First-principles data

formula  space group  system  theory  remark  result
SrYFe2O5  P4/mmm  -  PBEsol  -  average DOS within approximately ±0.2 eV of the Fermi level 0.417 states/eV per atom; spin polarization P close to the Fermi level -36.39 %; maximum site-projected spin moment 2.735 μB
SnSSe  No. 46  -  AFQMC  -  crystal binding energy relative to isolated atoms 3.370 eV atom⁻¹
ZrCu8  No. 139  -  SevenNet-l3i5 (machine-learned potential)  -  formation energy from the elements 0.00 eV atom⁻¹
CoCuAuNi2  No. 99  (001) in-plane biaxial strain of -0.8%  r2SCAN  -  net spin moment 0.59 μ_B/atom
Hf3NiN  No. 63  -  HSE06  -  average DOS within approximately ±0.2 eV of the Fermi level 0.330 states/eV per atom
AlBiSe  No. 62  -  PBEsol  -  m_e* 0.12 m0
LiTiRhPb  F-43m  on the lattice of LiZrRhPb  DD-RSH-CAM  -  computed direct gap E_g,dir 1.688 eV
WTiO4  No. 109  (001) in-plane biaxial strain of +0.8%  PET-MAD-S 1.6 (machine-learned potential)  -  volume 11.0 Å^3/atom
ZrWGe  No. 129  -  mBEEF  -  volume 17.3 Å^3/atom
Te2O2SeS  No. 6  (001) in-plane biaxial strain of +2%  LDA  -  computed direct gap E_g,dir 1.342 eV
ZrRuCo4  No. 216  +2% biaxial strain in (001), no Poisson relaxation  PBEsol  -  nearest-neighbor distance averaged over all atoms 2.513 angstrom; minimum distance from Co to its nearest neighbors 2.378 angstrom; largest Co–ligand distance in the first coordination shell 2.411 angstrom
MgSrCaFeO6  F-43m  -  SCAN  doubtful: it includes the strain energy of another functional's geometry  formation energy from the elements -2.04 eV atom⁻¹
Rb2CaSe2O8  No. 166  (0001) in-plane biaxial strain of -0.75%  r2SCAN  -  m_e* 0.52 m0
LiS8  No. 8  1.5 GPa  r2SCAN  -  average DOS within approximately ±0.2 eV of the Fermi level 0.196 states/eV per atom
Ti4S2Se5Te  No. 156  -  HSE06+D3(BJ)  doubtful: it includes the strain energy of another functional's geometry  formation energy from the elements -1.28 eV atom⁻¹
Au5Mn2Sb  No. 139  -  HSE06  -  average DOS within approximately ±0.2 eV of the Fermi level 0.320 states/eV per atom; maximum site-projected spin moment 4.510 μB
Ta2Rh2GaAl  No. 187  -  PBEsol  -  bulk modulus K 212 GPa
C2H2N6O4  No. 14  4 GPa  r²SCAN+D3(BJ)  doubtful: two programs disagree under rVV10  orientationally averaged effective hole mass (harmonic average) 5.001 m0
HfV6P4  No. 187  lattice parameters set to HfCr6P4 values  r2SCAN  -  computed energy band gap 0.00 eV
Ta2NbC3  No. 139  -  r2SCAN  -  volume 11.2 Å^3/atom
Nb2WGe2  P4/mbm  -  r2SCAN  -  computed energy band gap 0.00 eV
SrCu3Al2  No. 191  -  LDA  -  average DOS within approximately ±0.2 eV of the Fermi level 0.533 states/eV per atom
LuAuAg  No. 107  -  PBEsol  -  volume 19.3 Å^3/atom
1T-PdSe2  P-3m1  -  r2SCAN  -  average DOS within approximately ±0.2 eV of the Fermi level 0.390 states/eV per atom; ⟨v_F⟩ 5.818 10⁵ m/s
pyrite-type GeN2  Pa-3  -3% uniaxial strain along [111], other dimensions held  HSE06  -  computed energy band gap 4.31 eV
Pb2CdSnTe4  Cccm  +1.6% uniaxial strain along [100]  mBEEF  -  average DOS within approximately ±0.4 eV of the Fermi level 0.096 states/eV per atom
CdAsI  No. 11  (001) in-plane biaxial strain of +1.5%  LDA  -  average DOS within approximately ±0.2 eV of the Fermi level 0.186 states/eV per atom; strain energy 1.935 meV per atom; half-trace of the in-plane stress tensor (compression negative) 0.651 GPa
Cs2ZnSi  No. 63  (001) in-plane biaxial strain of -3%  PBEsol  -  orientationally averaged effective hole mass (harmonic average) 0.387 m0; strain energy 6.182 meV per atom; half-trace of the in-plane stress tensor (compression negative) -0.979 GPa
TiCo3Ni5  No. 44  -  PBEsol  -  computed energy band gap 0.00 eV
Rb2Ga2PbSn  No. 99  -  LDA  -  real part of the complex refractive index at 589 nm 3.154; real part of the complex refractive index at 193 nm 0.382; extinction coefficient at 193 nm 1.454
Cd2Hg2ZnSe5  No. 119  -  PBEsol  -  Voigt–Reuss–Hill shear modulus 16.32 GPa; VRH Young's modulus 44.47 GPa; C11 80.09 GPa; C12 33.41 GPa; C13 47.96 GPa; C33 66.98 GPa
IrNi7Ge4  No. 164  -  TASK  -  average DOS within approximately ±0.4 eV of the Fermi level 0.509 states/eV per atom